Compound & System & Theory & Remark & Shortest bond from adsorbate Pt to surface Al [Å] & Shortest bond from adsorbate Pt to surface Ru [Å] & Shortest bond from adsorbate C to surface Ru [Å] & Shortest bond from adsorbate H to surface Ru [Å] & Largest Δr(Pt–C) upon adsorption [Å] & Largest Δr(C–H) upon adsorption [Å] \\
\hline
Pt(MeCp)Me3 adsorbed on bare RuAl(110) & coverage 1.00 per nm², intact & r²SCAN+rVV10 & partly dissociated, with a bond stretched by over 18%; at best metastable, as a reacted form is lower in r2SCAN+rVV10 & 2.37 & 2.79 & 2.23 & 1.81 & 2.460 & 0.102 \\